Calculated properties

* alpha-tungsten diphosphide, uniaxial strain ∥ [100]: -1.5%: SG4 density of electronic states g(E) within roughly 0.2 eV on either side of the Fermi level 0.265 states/eV per atom, E_strain 4.344 meV atom⁻¹, uniaxial tensile stress (negative in compression) -6.519 GPa
* ZrZnSb₂ (space group Amm2): MS-PBEl density of electronic states g(E) within roughly 0.2 eV on either side of the Fermi level 0.569 states/eV per atom